{"compound": "indium gallium zinc oxide", "space_group": "R3m", "system": "Zn-site Si, ordered structure, charge state +2, phonon-carrier scattering neglected, defect concentration 1×10²⁰ cm⁻³, directionally averaged", "method": "PBEsol (partly with r2SCAN force constants) + T-matrix and Boltzmann transport", "remark": "the same calculation in r2SCAN missed its lab check on dopants that give free carriers; the real, disordered material conducts heat much less well", "lattice thermal conductivity at 300 K with defect scattering from the mass difference only [W/(m·K)]": 22.3}
{"compound": "amorphous Si2N2O", "system": "one H2O molecule, at one cell's bottleneck, in a ring of 7 Si, 6 N and 1 O atoms, centred 0.96 Å from the nearest atom of the undisturbed glass, closest contact H to O 1.38 Å", "method": "r2SCAN on r2SCAN+rVV10 geometries", "remark": "not checked against measurements; a learned potential made the glass; for the intact gas, which may also react with the glass", "bottleneck energy of the easiest permeation path through the glass, relative to the permeant in vacuum [eV]": 2.96, "diffusion barrier (highest point on the lowest-barrier path through the glass, relative to the lowest-energy site) [eV]": 3.14}